Relaxed structures from a DFT study of these cases:
- the etch step (*Ge)(*Si)GeF2 + F2(g) → (*Ge)GeF3 + *SiF (F2 breaking the Ge-Si back bond; once the site has reacted with 1 F2) on Si0.5Ge0.5(100)-(2×1), with one F on each dimer atom
- the etch step F2(g) → F (on a further Ge and a further Ge) + F (on the site's own Ge), with the surface's Ge-Ge parted (the first reaction of F2 near the Ge-Si back bond of (*Ge)(*Si)GeF2; once the site has reacted with 1 F2) on Si0.5Ge0.5(100)-(2×1), with one F on each dimer atom

They can include metastable forms, forms that only their symmetry keeps from distorting, and reference structures, such as a clean host or a free molecule. Many lattices were held, and may come from another functional. Learned potentials proposed many of the starting structures, and made any amorphous part.

A slab (10 F, 28 Ge, 16 H and 28 Si atoms), relaxed in r2SCAN+rVV10 with the first 32 atoms held:
82
Lattice="11.0667 0 0 0 11.0667 0 0 0 25" pbc="T T F"
H 3.598 0.842 6.015
H 9.121 0.841 6.005
H 4.704 1.916 6.021
H 10.257 1.954 6.036
H 0.807 3.582 6.037
H 6.372 3.599 6.016
H 1.93 4.685 6.029
H 7.483 4.721 6.046
H 9.133 6.326 6.044
H 3.584 6.371 6
H 4.724 7.489 6.036
H 10.237 7.505 6.044
H 0.831 9.102 6.049
H 6.342 9.119 6.042
H 1.928 10.234 6.016
H 7.467 10.225 6.018
Ge 2.767 0 6.959
Ge 8.3 0 6.959
Si 0 2.767 6.959
Ge 5.533 2.767 6.959
Ge 2.767 5.533 6.959
Si 8.3 5.533 6.959
Si 0 8.3 6.959
Si 5.533 8.3 6.959
Si 1.383 1.383 8.343
Ge 6.917 1.383 8.343
Si 4.15 4.15 8.343
Ge 9.683 4.15 8.343
Si 1.383 6.917 8.343
Si 6.917 6.917 8.343
Ge 4.15 9.683 8.343
Ge 9.683 9.683 8.343
Si 2.733 2.793 9.672
Si 0.049 5.528 9.701
Ge 5.535 5.53 9.739
Ge 2.754 8.277 9.745
Si 8.276 8.289 9.685
Si 5.534 11.055 9.716
Ge 11.064 0.046 9.769
Ge 8.322 2.75 9.791
Ge 4.105 1.373 11.032
Ge 9.684 6.912 11.031
Si 1.373 4.134 11.088
Si 6.934 4.162 11.096
Si 1.398 9.698 11.072
Ge 6.906 9.66 11.118
Si 9.708 1.407 11.223
Ge 4.153 6.921 11.231
Ge 5.528 2.771 12.421
Si 8.289 5.545 12.397
Ge 0.012 8.354 12.441
Si 2.733 11.033 12.419
Si 0.043 2.801 12.523
Ge 2.718 5.463 12.598
Si 5.566 8.316 12.606
Ge 8.303 11.053 12.587
Si 1.42 1.356 13.796
Si 4.165 9.795 13.834
Ge 9.666 4.214 13.872
Si 6.957 6.845 13.85
Si 9.708 9.644 13.908
Ge 6.847 1.398 13.966
Ge 4.215 4.114 13.991
Ge 1.264 6.903 13.958
Si 11.045 0.064 15.114
Ge 3.255 2.183 15.128
Ge 7.762 3.333 15.121
Si 6.056 5.104 15.148
Ge 8.78 7.775 15.101
Ge 2.941 8.204 15.144
Si 5.016 0.455 15.168
Si 10.506 6.017 15.196
F 4.2 6.959 15.315
F 10.089 1.059 15.908
F 0.859 10.329 16.169
F 2.714 2.549 16.749
F 5.847 5.416 16.693
F 10.868 5.613 16.691
F 8.276 8.237 16.709
F 5.365 11.064 16.652
F 8.177 3.01 16.786
F 2.7 8.549 16.815

A slab (12 F, 28 Ge, 16 H and 28 Si atoms), relaxed in r2SCAN+rVV10 with the first 32 atoms held:
84
Lattice="11.0667 0 0 0 11.0667 0 0 0 25" pbc="T T F"
H 3.598 0.842 6.015
H 9.121 0.841 6.005
H 4.704 1.916 6.021
H 10.257 1.954 6.036
H 0.807 3.582 6.037
H 6.372 3.599 6.016
H 1.93 4.685 6.029
H 7.483 4.721 6.046
H 9.133 6.326 6.044
H 3.584 6.371 6
H 4.724 7.489 6.036
H 10.237 7.505 6.044
H 0.831 9.102 6.049
H 6.342 9.119 6.042
H 1.928 10.234 6.016
H 7.467 10.225 6.018
Ge 2.767 0 6.959
Ge 8.3 0 6.959
Si 0 2.767 6.959
Ge 5.533 2.767 6.959
Ge 2.767 5.533 6.959
Si 8.3 5.533 6.959
Si 0 8.3 6.959
Si 5.533 8.3 6.959
Si 1.383 1.383 8.343
Ge 6.917 1.383 8.343
Si 4.15 4.15 8.343
Ge 9.683 4.15 8.343
Si 1.383 6.917 8.343
Si 6.917 6.917 8.343
Ge 4.15 9.683 8.343
Ge 9.683 9.683 8.343
Si 5.525 0.002 9.72
Si 2.743 2.775 9.672
Si 0.051 5.529 9.701
Ge 5.53 5.541 9.728
Ge 2.731 8.297 9.744
Si 8.267 8.294 9.688
Ge 0.019 0.032 9.781
Ge 8.324 2.743 9.786
Ge 9.693 6.925 11.033
Ge 4.087 1.352 11.065
Si 1.365 4.106 11.073
Si 6.939 4.175 11.068
Ge 6.884 9.663 11.122
Si 1.484 9.767 11.125
Si 9.705 1.386 11.214
Ge 4.147 6.952 11.205
Ge 5.517 2.809 12.386
Si 8.308 5.52 12.383
Ge -0.001 8.448 12.415
Si 0.063 2.741 12.518
Ge 2.756 5.436 12.542
Si 5.549 8.31 12.614
Si 2.917 10.931 12.564
Ge 8.288 11.045 12.593
Si 1.455 1.284 13.763
Ge 9.598 4.079 13.835
Ge 1.054 6.716 13.751
Si 6.95 6.818 13.797
Ge 6.78 1.389 13.912
Ge 4.209 4.127 13.996
Si 9.694 9.649 13.952
Si 4.453 9.626 14.281
F 2.894 9.145 14.976
Si 11.037 0.096 15.135
Ge 3.201 2.22 15.118
Ge 7.707 3.267 15.102
Si 6.077 5.095 15.133
Si 10.363 5.899 15.109
Ge 8.737 7.744 15.084
Si 5.006 0.581 15.265
F 5.163 8.704 15.462
F 10.056 1.156 15.81
Ge 2.209 7.489 15.755
F 3.628 6.563 16.059
F 0.755 10.421 16.302
F 10.979 5.631 16.567
F 2.633 2.663 16.714
F 5.914 5.467 16.669
F 8.299 8.148 16.723
F 5.473 0.434 16.785
F 8.15 3.003 16.77
F 1.807 8.092 17.294

A slab (12 F, 28 Ge, 16 H and 28 Si atoms), relaxed in r2SCAN+rVV10 with the first 32 atoms held:
84
Lattice="11.0667 0 0 0 11.0667 0 0 0 25" pbc="T T F"
H 3.598 0.842 6.015
H 9.121 0.841 6.005
H 4.704 1.916 6.021
H 10.257 1.954 6.036
H 0.807 3.582 6.037
H 6.372 3.599 6.016
H 1.93 4.685 6.029
H 7.483 4.721 6.046
H 9.133 6.326 6.044
H 3.584 6.371 6
H 4.724 7.489 6.036
H 10.237 7.505 6.044
H 0.831 9.102 6.049
H 6.342 9.119 6.042
H 1.928 10.234 6.016
H 7.467 10.225 6.018
Ge 2.767 0 6.959
Ge 8.3 0 6.959
Si 0 2.767 6.959
Ge 5.533 2.767 6.959
Ge 2.767 5.533 6.959
Si 8.3 5.533 6.959
Si 0 8.3 6.959
Si 5.533 8.3 6.959
Si 1.383 1.383 8.343
Ge 6.917 1.383 8.343
Si 4.15 4.15 8.343
Ge 9.683 4.15 8.343
Si 1.383 6.917 8.343
Si 6.917 6.917 8.343
Ge 4.15 9.683 8.343
Ge 9.683 9.683 8.343
Si 2.733 2.792 9.675
Si 0.044 5.529 9.703
Ge 5.539 5.52 9.733
Ge 2.749 8.282 9.739
Si 8.284 8.288 9.684
Si 5.532 11.058 9.714
Ge 11.063 0.047 9.771
Ge 8.32 2.752 9.802
Ge 4.074 1.344 11.039
Ge 9.687 6.913 11.042
Si 1.383 4.142 11.088
Si 6.919 4.156 11.119
Si 1.379 9.683 11.071
Ge 6.914 9.669 11.102
Si 9.715 1.413 11.235
Ge 4.166 6.926 11.204
Ge 5.477 2.746 12.443
Si 8.288 5.545 12.41
Si 2.746 10.964 12.433
Si 0.052 2.821 12.538
Ge 0.017 8.348 12.467
Ge 8.281 0.01 12.591
Ge 2.619 5.581 12.591
Si 5.586 8.318 12.574
Si 1.386 1.28 13.762
Ge 4.361 4.419 13.838
Si 4.153 9.676 13.848
Ge 9.695 4.25 13.888
Si 7.006 6.912 13.852
Si 9.68 9.65 13.892
Ge 6.834 1.434 13.996
Ge 1.36 7.078 14.083
Si 10.994 0.041 15.114
Ge 7.8 3.363 15.142
Ge 8.824 7.794 15.126
Si 5.137 0.251 15.182
Si 6.17 5.202 15.192
Si 10.578 6.06 15.183
F 3.503 3.457 15.333
Ge 3.103 1.625 15.41
Ge 3.332 7.995 15.446
F 10.054 1.103 15.843
F 3.401 6.223 15.772
F 5.12 8.008 15.792
F 0.777 10.345 16.213
F 5.587 10.861 16.633
F 5.863 5.438 16.725
F 10.869 5.611 16.682
F 8.326 8.248 16.735
F 8.167 3.018 16.81
F 2.74 8.643 16.926
F 2.472 1.679 17.011

A slab (12 F, 28 Ge, 16 H and 28 Si atoms), relaxed in r2SCAN+rVV10 with the first 32 atoms held:
84
Lattice="11.0667 0 0 0 11.0667 0 0 0 25" pbc="T T F"
H 3.598 0.842 6.015
H 9.121 0.841 6.005
H 4.704 1.916 6.021
H 10.257 1.954 6.036
H 0.807 3.582 6.037
H 6.372 3.599 6.016
H 1.93 4.685 6.029
H 7.483 4.721 6.046
H 9.133 6.326 6.044
H 3.584 6.371 6
H 4.724 7.489 6.036
H 10.237 7.505 6.044
H 0.831 9.102 6.049
H 6.342 9.119 6.042
H 1.928 10.234 6.016
H 7.467 10.225 6.018
Ge 2.767 0 6.959
Ge 8.3 0 6.959
Si 0 2.767 6.959
Ge 5.533 2.767 6.959
Ge 2.767 5.533 6.959
Si 8.3 5.533 6.959
Si 0 8.3 6.959
Si 5.533 8.3 6.959
Si 1.383 1.383 8.343
Ge 6.917 1.383 8.343
Si 4.15 4.15 8.343
Ge 9.683 4.15 8.343
Si 1.383 6.917 8.343
Si 6.917 6.917 8.343
Ge 4.15 9.683 8.343
Ge 9.683 9.683 8.343
Si 2.734 2.79 9.671
Si 0.045 5.53 9.7
Ge 5.534 5.536 9.739
Ge 2.754 8.279 9.747
Si 8.274 8.289 9.687
Si 5.536 11.05 9.716
Ge -0.001 0.045 9.77
Ge 8.32 2.752 9.789
Ge 4.103 1.363 11.03
Ge 9.681 6.914 11.037
Si 1.372 4.134 11.079
Si 6.937 4.17 11.092
Si 1.403 9.699 11.077
Ge 6.901 9.653 11.127
Si 9.703 1.405 11.217
Ge 4.157 6.931 11.235
Ge 5.53 2.768 12.399
Si 8.282 5.552 12.409
Ge 0.014 8.356 12.443
Si 2.741 11.024 12.436
Si 0.039 2.801 12.51
Ge 2.715 5.469 12.582
Si 5.565 8.317 12.635
Ge 8.304 11.047 12.584
Si 1.408 1.358 13.783
Ge 6.844 1.397 13.947
Ge 9.67 4.212 13.865
Si 6.954 6.843 13.884
Si 9.709 9.642 13.911
Si 4.165 9.791 13.883
Ge 4.213 4.116 13.954
Ge 1.269 6.902 13.953
Si 11.065 0.047 15.115
Ge 3.236 2.207 15.097
Ge 7.768 3.323 15.105
Si 6.048 5.07 15.14
Ge 8.796 7.771 15.115
Si 5.001 0.503 15.16
Si 10.517 6.009 15.19
Ge 2.941 8.177 15.176
F 4.196 6.923 15.314
F 10.135 1.015 15.968
F 0.924 10.288 16.116
F 5.35 0.18 16.682
F 2.709 2.573 16.723
F 5.799 5.277 16.697
F 10.88 5.602 16.685
F 8.361 8.232 16.744
F 8.179 3.003 16.771
F 2.673 8.456 16.854
F 5.57 8.959 17.318
F 5.671 7.615 17.714

A slab (12 F, 28 Ge, 16 H and 28 Si atoms), relaxed in r2SCAN+rVV10 with the first 32 atoms held:
84
Lattice="11.0667 0 0 0 11.0667 0 0 0 25" pbc="T T F"
H 3.598 0.842 6.015
H 9.121 0.841 6.005
H 4.704 1.916 6.021
H 10.257 1.954 6.036
H 0.807 3.582 6.037
H 6.372 3.599 6.016
H 1.93 4.685 6.029
H 7.483 4.721 6.046
H 9.133 6.326 6.044
H 3.584 6.371 6
H 4.724 7.489 6.036
H 10.237 7.505 6.044
H 0.831 9.102 6.049
H 6.342 9.119 6.042
H 1.928 10.234 6.016
H 7.467 10.225 6.018
Ge 2.767 0 6.959
Ge 8.3 0 6.959
Si 0 2.767 6.959
Ge 5.533 2.767 6.959
Ge 2.767 5.533 6.959
Si 8.3 5.533 6.959
Si 0 8.3 6.959
Si 5.533 8.3 6.959
Si 1.383 1.383 8.343
Ge 6.917 1.383 8.343
Si 4.15 4.15 8.343
Ge 9.683 4.15 8.343
Si 1.383 6.917 8.343
Si 6.917 6.917 8.343
Ge 4.15 9.683 8.343
Ge 9.683 9.683 8.343
Si 2.732 2.798 9.673
Si 0.05 5.528 9.703
Ge 5.533 5.531 9.739
Ge 2.754 8.275 9.746
Si 8.28 8.288 9.684
Si 5.534 11.056 9.715
Ge 11.063 0.045 9.769
Ge 8.32 2.751 9.791
Ge 4.107 1.378 11.029
Ge 9.689 6.913 11.036
Si 1.376 4.139 11.096
Si 6.932 4.163 11.097
Si 1.395 9.693 11.071
Ge 6.909 9.66 11.112
Si 9.709 1.409 11.221
Ge 4.151 6.918 11.234
Ge 5.526 2.772 12.426
Si 8.29 5.544 12.397
Si 2.732 11.035 12.406
Si 0.043 2.801 12.524
Ge 0.021 8.349 12.455
Ge 2.717 5.466 12.618
Si 5.572 8.313 12.596
Ge 8.303 11.056 12.582
Si 1.417 1.348 13.789
Si 6.956 6.842 13.848
Si 4.174 9.801 13.806
Ge 9.67 4.219 13.873
Si 9.705 9.646 13.903
Ge 6.855 1.401 13.967
Ge 4.213 4.109 14.007
Ge 1.275 6.909 13.997
Si 11.055 0.046 15.115
Ge 3.259 2.158 15.117
Ge 7.768 3.337 15.127
Ge 8.777 7.779 15.095
Ge 2.975 8.226 15.148
Si 5.026 0.443 15.152
Si 6.056 5.105 15.156
Si 10.496 6.021 15.208
F 4.258 7 15.283
F 10.123 1.033 15.945
F 0.882 10.283 16.139
F 5.364 11.044 16.637
F 5.838 5.421 16.699
F 10.793 5.608 16.715
F 8.276 8.242 16.705
F 2.712 2.443 16.76
F 8.188 3.001 16.788
F 2.808 8.624 16.82
F 2.533 4.785 17.093
F 2.479 6.182 17.311

A slab (12 F, 28 Ge, 16 H and 28 Si atoms), relaxed in r2SCAN+rVV10 with the first 32 atoms held:
84
Lattice="11.0667 0 0 0 11.0667 0 0 0 25" pbc="T T F"
H 3.598 0.842 6.015
H 9.121 0.841 6.005
H 4.704 1.916 6.021
H 10.257 1.954 6.036
H 0.807 3.582 6.037
H 6.372 3.599 6.016
H 1.93 4.685 6.029
H 7.483 4.721 6.046
H 9.133 6.326 6.044
H 3.584 6.371 6
H 4.724 7.489 6.036
H 10.237 7.505 6.044
H 0.831 9.102 6.049
H 6.342 9.119 6.042
H 1.928 10.234 6.016
H 7.467 10.225 6.018
Ge 2.767 0 6.959
Ge 8.3 0 6.959
Si 0 2.767 6.959
Ge 5.533 2.767 6.959
Ge 2.767 5.533 6.959
Si 8.3 5.533 6.959
Si 0 8.3 6.959
Si 5.533 8.3 6.959
Si 1.383 1.383 8.343
Ge 6.917 1.383 8.343
Si 4.15 4.15 8.343
Ge 9.683 4.15 8.343
Si 1.383 6.917 8.343
Si 6.917 6.917 8.343
Ge 4.15 9.683 8.343
Ge 9.683 9.683 8.343
Si 2.735 2.791 9.673
Si 0.046 5.528 9.703
Ge 5.541 5.519 9.733
Ge 2.75 8.28 9.739
Si 8.286 8.285 9.684
Si 5.535 11.056 9.714
Ge 11.065 0.046 9.77
Ge 8.322 2.749 9.803
Ge 4.076 1.342 11.038
Ge 9.689 6.911 11.043
Si 1.385 4.138 11.087
Si 6.923 4.155 11.119
Si 1.381 9.682 11.071
Ge 6.917 9.667 11.103
Si 9.719 1.412 11.236
Ge 4.17 6.926 11.204
Ge 5.482 2.742 12.441
Si 8.292 5.542 12.412
Si 2.748 10.962 12.433
Si 0.056 2.818 12.54
Ge 0.02 8.347 12.468
Ge 8.286 0.007 12.591
Ge 2.624 5.573 12.586
Si 5.589 8.316 12.575
Si 1.391 1.277 13.766
Ge 4.365 4.415 13.838
Si 4.153 9.67 13.848
Ge 9.697 4.245 13.89
Si 7.01 6.909 13.853
Si 9.685 9.647 13.895
Ge 6.841 1.433 13.994
Ge 1.359 7.065 14.075
Si 10.995 0.043 15.118
Ge 7.801 3.361 15.144
Ge 8.828 7.791 15.129
Si 5.144 0.245 15.176
Si 6.172 5.201 15.192
Si 10.58 6.053 15.185
F 3.507 3.453 15.331
Ge 3.113 1.619 15.41
Ge 3.327 7.977 15.437
F 10.05 1.111 15.833
F 3.387 6.207 15.779
F 5.116 7.981 15.78
F 0.77 10.358 16.231
F 5.594 10.853 16.627
F 5.862 5.433 16.726
F 10.88 5.603 16.683
F 8.326 8.248 16.735
F 8.164 3.015 16.813
F 2.739 8.638 16.914
F 2.495 1.671 17.016

A slab (12 F, 28 Ge, 16 H and 28 Si atoms), relaxed in r2SCAN+rVV10 with the first 32 atoms held:
84
Lattice="11.0667 0 0 0 11.0667 0 0 0 25" pbc="T T F"
H 3.598 0.842 6.015
H 9.121 0.841 6.005
H 4.704 1.916 6.021
H 10.257 1.954 6.036
H 0.807 3.582 6.037
H 6.372 3.599 6.016
H 1.93 4.685 6.029
H 7.483 4.721 6.046
H 9.133 6.326 6.044
H 3.584 6.371 6
H 4.724 7.489 6.036
H 10.237 7.505 6.044
H 0.831 9.102 6.049
H 6.342 9.119 6.042
H 1.928 10.234 6.016
H 7.467 10.225 6.018
Ge 2.767 0 6.959
Ge 8.3 0 6.959
Si 0 2.767 6.959
Ge 5.533 2.767 6.959
Ge 2.767 5.533 6.959
Si 8.3 5.533 6.959
Si 0 8.3 6.959
Si 5.533 8.3 6.959
Si 1.383 1.383 8.343
Ge 6.917 1.383 8.343
Si 4.15 4.15 8.343
Ge 9.683 4.15 8.343
Si 1.383 6.917 8.343
Si 6.917 6.917 8.343
Ge 4.15 9.683 8.343
Ge 9.683 9.683 8.343
Si 2.725 2.807 9.646
Si 0.044 5.534 9.709
Ge 5.534 5.529 9.736
Ge 2.752 8.275 9.745
Si 8.276 8.288 9.709
Si 5.543 11.052 9.713
Ge 11.062 0.04 9.767
Ge 8.325 2.747 9.793
Ge 4.143 1.437 10.976
Si 1.35 4.102 11.075
Si 6.949 4.178 11.089
Ge 9.722 6.938 11.076
Si 1.43 9.726 11.07
Si 9.699 1.385 11.224
Ge 4.136 6.902 11.228
Ge 6.874 9.644 11.152
Si 2.778 0.06 12.335
Ge 5.546 2.791 12.419
Si 8.29 5.557 12.402
Si 0.032 2.766 12.532
Ge 0.081 8.399 12.495
Ge 2.72 5.397 12.568
Si 5.502 8.294 12.644
Ge 8.312 11.022 12.603
Si 1.44 1.336 13.796
Si 4.104 9.85 13.785
Ge 6.821 1.359 13.949
Ge 9.595 4.135 13.857
Ge 1.214 6.756 13.923
Si 6.936 6.838 13.857
Ge 4.21 4.094 14.01
Si 9.733 9.639 13.955
F 2.84 9.23 14.634
Ge 3.256 2.165 15.149
Ge 7.713 3.28 15.13
Ge 8.771 7.75 15.095
Si 0.007 0.062 15.16
Si 5.003 0.43 15.168
Si 6.052 5.09 15.159
Si 10.425 5.929 15.151
F 4.373 7.359 15.439
F 10.1 1.124 15.845
Ge 2.679 7.065 15.834
F 0.813 10.386 16.304
F 2.839 5.43 16.412
F 5.379 11.029 16.642
F 5.83 5.428 16.696
F 10.849 5.606 16.653
F 8.304 8.186 16.721
F 2.702 2.467 16.773
F 8.157 2.978 16.79
F 2.406 8.014 17.228

A slab (12 F, 28 Ge, 16 H and 28 Si atoms), relaxed in r2SCAN+rVV10 with the first 32 atoms held:
84
Lattice="11.0667 0 0 0 11.0667 0 0 0 25" pbc="T T F"
H 3.598 0.842 6.015
H 9.121 0.841 6.005
H 4.704 1.916 6.021
H 10.257 1.954 6.036
H 0.807 3.582 6.037
H 6.372 3.599 6.016
H 1.93 4.685 6.029
H 7.483 4.721 6.046
H 9.133 6.326 6.044
H 3.584 6.371 6
H 4.724 7.489 6.036
H 10.237 7.505 6.044
H 0.831 9.102 6.049
H 6.342 9.119 6.042
H 1.928 10.234 6.016
H 7.467 10.225 6.018
Ge 2.767 0 6.959
Ge 8.3 0 6.959
Si 0 2.767 6.959
Ge 5.533 2.767 6.959
Ge 2.767 5.533 6.959
Si 8.3 5.533 6.959
Si 0 8.3 6.959
Si 5.533 8.3 6.959
Si 1.383 1.383 8.343
Ge 6.917 1.383 8.343
Si 4.15 4.15 8.343
Ge 9.683 4.15 8.343
Si 1.383 6.917 8.343
Si 6.917 6.917 8.343
Ge 4.15 9.683 8.343
Ge 9.683 9.683 8.343
Si 2.727 2.791 9.687
Si 0.046 5.536 9.71
Ge 5.528 5.528 9.724
Ge 2.743 8.281 9.749
Si 8.296 8.287 9.666
Si 5.531 11.065 9.716
Ge 0 0.037 9.777
Ge 8.33 2.738 9.796
Ge 9.683 6.925 11.048
Ge 4.075 1.341 11.059
Si 1.366 4.146 11.107
Si 6.919 4.153 11.071
Si 1.39 9.688 11.1
Ge 6.98 9.707 11.066
Si 9.722 1.399 11.237
Ge 4.168 6.939 11.212
Ge 5.504 2.774 12.401
Si 8.266 5.534 12.368
Si 0.055 2.783 12.542
Si 5.66 8.341 12.483
Ge 11.049 8.381 12.495
Si 2.727 10.976 12.49
Ge 2.742 5.482 12.605
Ge 8.331 11.051 12.633
Ge 9.57 4.141 13.828
Si 6.947 6.861 13.796
Si 4.29 9.711 13.787
Si 1.399 1.321 13.858
Ge 6.791 1.387 13.947
Ge 1.155 6.792 13.939
Ge 4.183 4.093 13.988
Si 9.716 9.649 14.029
F 3.786 8.411 14.672
Ge 3.25 2.151 15.145
Ge 7.663 3.339 15.109
Si 6.001 5.149 15.099
Ge 8.743 7.737 15.124
Si 10.869 0.263 15.231
Si 4.996 0.406 15.167
Si 10.38 5.908 15.157
F 9.711 1.385 15.31
F 1.959 9.887 15.447
Ge 1.757 8.166 15.853
F 10.828 5.472 16.624
F 5.66 5.612 16.585
F 8.154 8.131 16.717
F 0.212 8.324 16.661
F 5.379 11.042 16.651
F 0.157 0.061 16.752
F 2.757 2.554 16.771
F 8.083 3.082 16.784
F 2.847 7.887 17.137
